In4PbBi2Te in #99 | r²SCAN+rVV10 | incompressibility 35 GPa
Rb3MgScHfO6 in #188 | r²SCAN+rVV10 | incompressibility 106 GPa
KNi4P3 in #123 | DFT-PBEsol | incompressibility 71 GPa
Ga3Sb17 in #8 | r²SCAN+rVV10 | incompressibility 44 GPa